DFT results

| Crystal | Symmetry | Case | Functional | Remark | Result |
|---|---|---|---|---|---|
| intermetallic AgCuIn$_{2}$ | P3m1, #156 | - | r²SCAN | - | density of states within about 0.2 eV of the Fermi energy 0.330 states/eV per atom; mean Fermi speed 9.706 10⁵ m/s |
| MoReS6 | P4/m | - | GGA-PBEsol | - | density of states within about 0.2 eV of the Fermi energy 0.362 states/eV per atom; VRH shear modulus G 56.48 GPa; isotropic Young's modulus in the Voigt–Reuss–Hill (VRH) scheme 147.3 GPa; single-crystal elastic constant C11 271.3 GPa; single-crystal elastic constant C12 61.06 GPa; single-crystal elastic constant C13 41.08 GPa |
| BaBiO$_{3}$ (barium bismuth oxide) | Pm$\bar{3}$m, #221 | - | GGA-PBEsol | - | density of states within about 0.2 eV of the Fermi energy 0.160 states/eV per atom; structural energy difference relative to the C2/m form 26.21 meV per atom |
| TiNbCl$_{6}$ (titanium niobium chloride) | Fm$\bar{3}$m, #225 | - | AM05 | - | density of states within about 0.2 eV of the Fermi energy 0.636 states/eV per atom |
| ZrHfSiGe | Pmmm | - | PW91 | - | density of states within about 0.2 eV of the Fermi energy 0.415 states/eV per atom; mean Fermi speed 4.217 10⁵ m/s |
| FeCo | Pm-3m | on the lattice of FePd | PW91 | doubtful | density of states within about 0.2 eV of the Fermi energy 0.587 states/eV per atom; spin polarization around the Fermi energy -42.99 % |
| Pb$_{2}$NbSnO$_{6}$ (lead niobium tin oxide) | P4/mmm, #123 | - | GGA-PBE | - | density of states within about 0.2 eV of the Fermi energy 0.347 states/eV per atom |
| WVO$_{4}$ (tungsten vanadium oxide) | Cmmm, #65 | -1.2% [100] uniaxial strain | GGA-PBE | - | density of states within about 0.2 eV of the Fermi energy 0.450 states/eV per atom; spin polarization around the Fermi energy 63.10 %; largest single-site spin moment (m$_{max}$) 1.684 μB; E$_{strain}$ 2.615 meV per atom; uniaxial stress (tension positive) -6.111 GPa |
| CoPtSi$_{2}$ (cobalt platinum silicide) | Pmc2$_{1}$, #26 | - | GGA-PBEsol | - | density of states within about 0.2 eV of the Fermi energy 0.226 states/eV per atom |
| ordered Ba$_{0.5}$Sr$_{0.5}$RuO$_{3}$ | Amm2, #38 | +0.8% [100] uniaxial strain | GGA-PBEsol | - | density of states within about 0.2 eV of the Fermi energy 0.650 states/eV per atom; E$_{strain}$ 0.572 meV per atom; uniaxial stress (tension positive) 2.040 GPa |
| ordered Cs$_{0.5}$Li$_{0.5}$CuCl$_{3}$ | I$\bar{4}$m2, #119 | at 1.5 gigapascals | vdW-DF-cx | doubtful | density of states within about 0.2 eV of the Fermi energy 0.308 states/eV per atom |
| Cs$_{2}$AgCoF$_{6}$ (cesium silver cobalt fluoride) | Fm$\bar{3}$m, #225 | - | GGA-PBE | - | density of states within about 0.2 eV of the Fermi energy 0.938 states/eV per atom; spin polarization around the Fermi energy -73.37 %; largest single-site spin moment (m$_{max}$) 2.834 μB |
| SnSSe | R3m, #160 | - | PBE+D3(BJ) | - | density of states within about 0.2 eV of the Fermi energy 0.264 states/eV per atom; mean Fermi speed 4.429 10⁵ m/s |
| Sn$_{2}$GePb$_{7}$ | Imm2, #44 | - | r²SCAN | - | density of states within about 0.2 eV of the Fermi energy 0.209 states/eV per atom |
| Ge$_{2}$C$_{3}$ | R3m, #160 | - | rVV10 | - | density of states within about 0.2 eV of the Fermi energy 0.155 states/eV per atom |
| NbSTe3W | - | freestanding sheet | WC | - | density of states within about 0.2 eV of the Fermi energy 0.737 states/eV per atom |
| intermetallic TaRuRhCo | Pmmm, #47 | at 5 gigapascals | WC | - | density of states within about 0.2 eV of the Fermi energy 0.923 states/eV per atom; mean Fermi speed 3.789 10⁵ m/s |
| Ti$_{2}$CN | R$\bar{3}$m, #166 | - | TPSS | - | density of states within about 0.2 eV of the Fermi energy 0.328 states/eV per atom; mean Fermi speed 6.010 10⁵ m/s |
| NiPdGeSi | Pmc2$_{1}$, #26 | +2.4% [100] uniaxial strain | LDA | - | density of states within about 0.2 eV of the Fermi energy 0.239 states/eV per atom; E$_{strain}$ 2.780 meV per atom; uniaxial stress (tension positive) 2.617 GPa |
| LiAuSb | P4/nmm | -2% biaxial strain in the (100) plane | r²SCAN | - | density of states within about 0.2 eV of the Fermi energy 0.464 states/eV per atom; E$_{strain}$ 4.649 meV per atom; average in-plane stress (tensile positive) -1.598 GPa |
| beta-tin Ge | - | - | GGA-PBE | - | density of states within about 0.2 eV of the Fermi energy 0.389 states/eV per atom; mean Fermi speed 13.51 10⁵ m/s |
| FeInGaO$_{4}$ (iron indium gallium oxide) | R3m, #160 | - | rVV10 | not the ground state | density of states within about 0.2 eV of the Fermi energy 0.431 states/eV per atom; spin polarization around the Fermi energy -92.92 %; largest single-site spin moment (m$_{max}$) 3.637 μB |
| ordered CsBa$_{1.5}$Sr$_{1.5}$ | R3m, #160 | - | PBE+SOC | - | density of states within about 0.2 eV of the Fermi energy 1.672 states/eV per atom |
| W$_{3}$NbCN$_{3}$ | Cm, #8 | (001) biaxial strain, ε = +3% | GGA-PBE | - | density of states within about 0.2 eV of the Fermi energy 0.396 states/eV per atom; E$_{strain}$ 43.53 meV per atom; average in-plane stress (tensile positive) 21.66 GPa |